Calculated properties

We ran vdW-DF2 on O2 adsorbed on Ru(0001), with a full layer of H in fcc hollows (coverage 0.99 per nm², intact) (remark: at best metastable, as a reacted form is lower in r2SCAN+rVV10; a bond of the surface opens) and found that its minimum O-Ru distance between adsorbate O and surface Ru is 2.07 Å.